DFT results

GGA-PBE predicts that ordered PdTe0.5Se1.5 in Pc has a density of states within about 0.4 eV of the Fermi level of 0.588 states/eV per atom.
vdW-DF-cx gives Br_Se (next to 3 Pt) in Pt2Se6Sn in C2/m (sublattice concentration 1/18) (remark: doubtful) a density of states within about 0.4 eV of the Fermi level of 0.187 states/eV per atom.
r²SCAN gives Mg_Si (site 3 of 5) in ordered Sn0.375Si0.625 in P3m1 (sublattice concentration 1/20) a density of states within about 0.4 eV of the Fermi level of 0.120 states/eV per atom.
GGA-PBE gives Al_Si (next to 2 Ge, 3 Si, 2 V and 3 W) in Ge3Si3VW2 in Cm (sublattice concentration 1/9) a density of states within about 0.4 eV of the Fermi level of 0.319 states/eV per atom.
GGA-PBEsol gives V_Ti[0] in C2TiW in P-6m2 (32-atom supercell) a density of states within about 0.4 eV of the Fermi level of 0.327 states/eV per atom.
GGA-PBEsol gives F_O in RuO2 (ruthenium dioxide) in P42/mnm (sublattice concentration 1/16) (remark: doubtful: the average over energy may be far from the value at the Fermi level itself, and can even change the other way) a density of states within about 0.4 eV of the Fermi level of 0.620 states/eV per atom.
GGA-PBEsol predicts that GdPt2Sn in P63/mmc has a density of states within about 0.4 eV of the Fermi level of 0.467 states/eV per atom, a spin polarisation near the Fermi level of -9.37 % and a largest spin moment on one atom of 6.813 μB.
revPBE gives a two-dimensional crystal of TaTe2 (tantalum ditelluride) (remark: doubtful) a density of states within about 0.4 eV of the Fermi level of 0.754 states/eV per atom.
r²SCAN predicts that C_N (site 2 of 3) in N6NbTi5 in P-3m1 (x_C = 16.7%) has a density of states within about 0.4 eV of the Fermi level of 0.383 states/eV per atom.
GGA-PBE predicts that Cu_Ca[0] in CaCu5 in P6/mmm (36-atom supercell) has a density of states within about 0.4 eV of the Fermi level of 0.381 states/eV per atom.
MS2 gives Ge_Sb in gray antimony (Sb) (x_Ge = 12.5%) (remark: doubtful) a density of states within about 0.4 eV of the Fermi level of 0.339 states/eV per atom.
r2SCAN+D3(BJ) gives NbW3Se8 in Pmm2 a density of states within about 0.4 eV of the Fermi level of 0.239 states/eV per atom.
optB88-vdW gives a neutral Ta vacancy (site 1 of 3) in Ta3Al5 in P4/mmm (32-atom cell) a density of states within about 0.4 eV of the Fermi level of 0.505 states/eV per atom.
GGA-PBE gives BCTa4 in P4/mcc a density of states within about 0.4 eV of the Fermi level of 0.445 states/eV per atom.
LAK gives Fe_Co in CoNiSi4 in Pmmn (sublattice concentration 1/4) a density of states within about 0.4 eV of the Fermi level of 0.219 states/eV per atom.
r²SCAN gives Nb_Ti in MoN2Ti in P-6m2 (x_Nb = 25%) a density of states within about 0.4 eV of the Fermi level of 0.232 states/eV per atom.
revPBE predicts that Fe2O6Se in P42/mnm (remark: not the ground state) has a density of states within about 0.4 eV of the Fermi level of 0.461 states/eV per atom, a spin polarisation near the Fermi level of -46.37 % and a largest spin moment on one atom of 1.248 μB.
GGA-PBEsol predicts that P substituting for C in Hf3CN2 in C2/m (1 in 5) has a density of states within about 0.4 eV of the Fermi level of 0.265 states/eV per atom.
GGA-PBEsol predicts that a neutral N vacancy (site 4 of 4) in WMo7N8 in Pmm2 (32-atom cell) has a density of states within about 0.4 eV of the Fermi level of 0.413 states/eV per atom.
GGA-PBE gives a Ni2SbTe2(11-20) slab in P63/mmc (7.8 Å thick) a density of states within about 0.4 eV of the Fermi level of 0.668 states/eV per atom.
GGA-PBEsol gives MgSc in C2/m a density of states within about 0.4 eV of the Fermi level of 1.290 states/eV per atom and an energy of mixing from Sc and Mg in the P63/mmc structure of 13.60 meV/atom.
optB88-vdW predicts that Ni_Cu in CuPSr in P63/mmc (x_Ni = 12.5%) has a density of states within about 0.4 eV of the Fermi level of 0.178 states/eV per atom.
WC predicts that a sheet of VSe2 has a density of states within about 0.4 eV of the Fermi level of 0.619 states/eV per atom.
DFT-LDA predicts that Co8NbTi3 in P-4m2 has a density of states within about 0.4 eV of the Fermi level of 1.415 states/eV per atom.
BLYP gives Mg4P4PbSn in I-42m a density of states within about 0.4 eV of the Fermi level of 0.410 states/eV per atom and a highest zone-centre vibration of the computed cell of 247.5 cm⁻¹.
GGA-PBE predicts that K substituting for Sr in SrAl2Si2 in P-3m1 (1 in 6) has a density of states within about 0.4 eV of the Fermi level of 0.169 states/eV per atom.
GGA-PBEsol gives Sb_Si (next to 2 Ge, 3 Si and 5 W) in Ge2Si4W3 in C2/m (sublattice concentration 1/12) a density of states within about 0.4 eV of the Fermi level of 0.212 states/eV per atom.
GGA-PBEsol predicts that Sn_Si (site 4 of 4) in MoSi4Ti3 in Pm (x_Sn = 12.5%) has a density of states within about 0.4 eV of the Fermi level of 0.604 states/eV per atom.
r²SCAN gives B2Nb3 in P4/mbm a density of states within about 0.4 eV of the Fermi level of 0.296 states/eV per atom.
RPBE+D3 gives Al6N3As2P in P31m a density of states within about 0.4 eV of the Fermi level of 0.086 states/eV per atom.
GGA-PBE gives Fe_Ni (site 2 of 2) in Co2Ni3Si10 in C2/m (sublattice concentration 1/6) a density of states within about 0.4 eV of the Fermi level of 0.235 states/eV per atom.
GGA-PBEsol gives NbMo in Cmmm (under -1.5% of biaxial strain in the (100) plane) a density of states within about 0.4 eV of the Fermi level of 0.647 states/eV per atom.